Q: What does WC give for HfTa2C2Si (space group I4mm)?
A: The density of states within about 0.2 eV of the Fermi level is 0.366 states/eV per atom.

Q: What does DSH+SOC give for Cs3KAu2P2 (space group Pm) (on the lattice of Cs3KAg2P2)?
A: The computed smallest direct gap is 1.742 eV.

Task: estimate the r2SCAN+D3(BJ) result for Al2MgSe4 (space group I-42m).
Answer: hole mass (harmonic mean over directions) 0.988 m_e

Task: estimate the PBEsol result for Zn2Pt3W (space group P4/mmm).
Answer: lowest optical phonon at the zone centre (negative if imaginary) 52.23 cm⁻¹

Q: What does r²SCAN give for In4ScN5 (space group I4/m)?
A: The volume is 12.4 Å³ per atom.

Q: What does LDA give for Cu3Ir (space group P6_3/mmc)?
A: The density of states within about 0.2 eV of the Fermi level is 0.907 states/eV per atom.

Q: What does PBEsol give for Zn2LiNaCs2O4 (space group Cm)?
A: The energy of formation is -1.41 eV per atom.

Q: What does HSE06 give for Cu2MgSiSeTe3 (space group Cm)?
A: The computed smallest direct gap is 1.654 eV.

Task: estimate the HSE06 result for CdK4N2 (space group R-3m).
Answer: computed smallest direct gap 1.283 eV

Q: What does MS1 give for MoSi2-type Ti2Pd (space group I4/mmm) (-2.25% uniaxial strain along [100])?
A: The density of states within about 0.2 eV of the Fermi level is 0.620 states/eV per atom, the mean Fermi velocity is 4.299 10⁵ m/s, the energy relative to the unstrained cell is 3.974 meV/atom and the uniaxial stress, positive in tension is -3.580 GPa.

Q: What does LDA give for Ta2SiC (space group Immm) (remark: doubtful: it includes the strain energy of another functional's geometry)?
A: The energy of formation is -0.19 eV per atom.

Task: estimate the PBEsol result for Zn2La3Si (space group Cmmm).
Answer: density 6.415 g/cm³, mean distance to the nearest neighbour 3.127 Å, lattice constant a 5.208 Å, lattice constant b 15.79 Å, lattice constant c 3.623 Å and mean distance from the Si site to its 8 nearest neighbours 3.137 Å

Q: What does HSE06 give for NaRhSSe (space group R3m)?
A: The computed band gap is 1.76 eV.

Task: estimate the PBEsol result for Rb2InBiIBr5 (space group P1) (remark: without LO-TO splitting).
Answer: top optical phonon 143 cm⁻¹

Task: estimate the HSE06 result for LaCaNaF6 (space group P3).
Answer: volume 13.5 Å³ per atom

Q: What does r²SCAN give for SnGe6Si (space group I-4) (+3% (001) biaxial strain, out-of-plane dimension fixed)?
A: The mean distance to the nearest neighbour is 2.510 Å, the shortest distance from Ge to its first shell of neighbours is 2.477 Å and the longest distance from Ge to its first shell of neighbours is 2.659 Å.

Task: estimate the TM result for CuAu-I-type PdMn (-1.5% axial strain in the [110] direction).
Answer: net moment 0.00 μB per atom

Q: What does HSE06 give for SnSe2 (space group Pa-3) (remark: doubtful)?
A: The computed band gap is 0.39 eV.
Experiment gives SnSe2 (CdI2 type (C6), P-3m1) a band gap of 1.0 eV (indirect).

Q: What does LDA give for Au7Ge (space group Fm-3m)?
A: The volume is 16.8 Å³ per atom.

Task: estimate the PBEsol result for MAX-phase GaV2C (+1.2% axial strain in the [11-20] direction).
Answer: volume 11.7 Å³ per atom

Task: estimate the r2SCAN+D3(BJ)-ATM result for In6CdZn2Y3 (space group C2/m) (+1% axial strain in the [010] direction).
Answer: density of states within about 0.4 eV of the Fermi level 0.329 states/eV per atom, energy relative to the unstrained cell 0.768 meV/atom and uniaxial stress, positive in tension 1.085 GPa

Q: What does revTPSS give for AlBN2 (space group Pmn2_1)?
A: The volume is 8.1 Å³ per atom.

Task: estimate the PBEsol result for AuBa2P (space group Fm-3m).
Answer: elastic constant C44 21.98 GPa, Poisson's ratio (Hill average) 0.260, longitudinal speed of sound in a polycrystal 3.266 km/s, transverse speed of sound in a polycrystal 1.859 km/s and elastic Debye temperature 200.4 K

Task: estimate the r2SCAN+SOC result for Mo3TaW2 (space group Cmm2).
Answer: volume 16.1 Å³ per atom